Simulation summary

Crystal & Space group & System & Functional & Result \\
\hline
CuMg$_{2}$O$_{6}$Te & P1, no. 1 & neutral O monovacancy (site 6 of 6), relative to the pure elements, supercell of 30 atoms & PBEsol & energy of formation 3.0 eV \\
Cr$_{3}$CsRb$_{2}$Se$_{6}$ & Cm, no. 8 & - & mBEEF & hole effective mass (harmonic mean over directions) 1.367 m_0; largest local magnetic moment (spin contribution) 3.269 μB; mixing energy relative to RbCrSe$_{2}$ and CsCrSe$_{2}$ in the R3m structure 3.773 meV/atom \\
CuSe$_{3}$TlZr (110) surface & Cmcm, no. 63 & film thickness 3.7 Å & HSE06 & valence band maximum below the vacuum level 4.9 eV \\
Pd$_{5}$TeY & P4/mmm, no. 123 & Y-site Gd, substituted fraction x = 1/4 & PBEsol & energy of substitution 0.1 eV \\
Ga$_{3}$In$_{5}$Se$_{8}$ & Pm, no. 6 & - & M06-SX & theoretical maximum gap around the Fermi energy 1.433 eV; theoretical occupied-unoccupied gap 1.433 eV \\
AlY$_{2}$Zn & Fm$\bar{3}$m, no. 225 & neutral Al monovacancy, relative to the pure elements, supercell of 32 atoms & PBEsol & energy of formation 1.8 eV \\
Hf3Ta3Zr2V & R3 & - & PET-OMat-S (machine-learned potential) & bulk modulus B 114 GPa \\
MoPt2 & Immm & (001) surface, 16.5 Å film & optB88-vdW & work function 5.7 eV \\